formula	symmetry	case	functional	remark	result
C16H12CoN6S2 (201)	C2/c	H-terminated, with S (out of C2HNS), H (out of C2HNS), C (out of CH), C2H, H (out of CHN), a half-occupied layer of H2N2, CN (out of CHN), C, H (out of CH), C, H, C2NS (out of C2HNS), Co, C2HN (out of C2HNS) and C beneath	r²SCAN+rVV10	-	surface energy 0.2 J/m2
MgNb2O6	Pbcn	W on Nb's site	HSE06	further charges may be stable	zero phonon line (hole capture at charge 0) 3.86 eV; relaxation energy (hole capture at charge 0) 1.11 eV; mean phonon energy (hole capture at charge 0) 86 meV; lower bound on the Huang Rhys factor (hole capture at charge 0) 12.9; classical barrier to nonradiative capture (hole capture at charge 0) 1.70 eV; emission peak if radiative (hole capture at charge 0) 2.75 eV
Ba2GaNbO6	Fm-3m	gallium-site vacancy (V_Ga), in the growth limit that most favours this defect	r²SCAN with HSE06 band edges	further charges may be stable	formation energy with Fermi level at valence band top (charge +1) 3.68 eV; formation energy with Fermi level at valence band top (charge 0) 5.11 eV; formation energy with Fermi level at valence band top (charge -3) 8.13 eV
MoP2 (021)	Cmc21	terminated by a half-occupied layer of P, with P and P beneath	r2SCAN	-	work function 5.6 eV
orthorhombic Gd2TiO5	-	neutral titanium-site vacancy (V_Ti), at the Ti-rich extreme	r2SCAN	-	unrelaxed formation energy 16.55 eV; change of net moment 2 μB
ErO(OH)	P21/m	(10-1) slab, H-terminated, with O beneath, from the bulk band edges	HSE06	4f levels left out	ionization potential 6.5 eV
hexagonal GeO2	-	hydrogen–hydrogen complex (H_i–H_i)	HSE06	-	binding energy (positive if they attract) (H_i(+1) + H_i(+1) → H_i–H_i(+2)) -0.61 eV
ZnTe	F-43m	In on Zn's site	r²SCAN+rVV10 with HSE06 band edges	further charges may be stable	transition level above valence band (+1/-1) 1.87 eV; transition level below conduction band (+1/-1) 0.45 eV
perovskite BiInO3	Pna21	oxygen-site vacancy (V_O), at (0.17, 0.16, 0.23), Wyckoff 4a	r²SCAN with HSE06 band edges	further charges may be stable	transition level above valence band (+2/0) 2.33 eV; transition level below conduction band (+2/0) 1.84 eV
C12H10Cl2Cu2N2	P21/c	-	r²SCAN+rVV10	-	layer spacing in the crystal 5.32 Å; shortest contact between layers 2.24 Å
fergusonite HoTaO4	C2/c	tantalum-site vacancy (V_Ta)	r²SCAN with HSE06 band edges	4f levels left out	transition level above valence band (0/-1) 2.04 eV; transition level below conduction band (0/-1) 3.68 eV; transition level above valence band (-1/-2) 2.54 eV; transition level below conduction band (-1/-2) 3.17 eV
Cu2InAlSe4	I-4	magnesium replacing indium (Mg_In), in the growth limit that most favours this defect	r²SCAN with HSE06 band edges	-	formation energy with Fermi level at valence band top (charge 0) 0.78 eV; formation energy with Fermi level at valence band top (charge -1) 0.86 eV
BaSnO2 (100)	P21/c	Sn-terminated, with O beneath, from the bulk band edges	HSE06	-	ionization potential 4.5 eV
Pd5S2 (100)	C2/c	terminated by a half-occupied layer of Pd, with Pd and S beneath	r2SCAN	-	work function 5.2 eV
KC6HO4Cl2·2H2O (100)	P21/c	terminated by a half-occupied layer of H, with O beneath, from the bulk band edges	HSE06	-	ionization potential 6.4 eV
BaTi5O11	P21/c	barium interstitial (Ba_i)	HSE06	-	zero phonon line (hole capture at charge +1) 3.69 eV; relaxation energy (hole capture at charge +1) 1.02 eV; mean phonon energy (hole capture at charge +1) 82 meV; lower bound on the Huang Rhys factor (hole capture at charge +1) 12.4; classical barrier to nonradiative capture (hole capture at charge +1) 1.74 eV; emission peak if radiative (hole capture at charge +1) 2.67 eV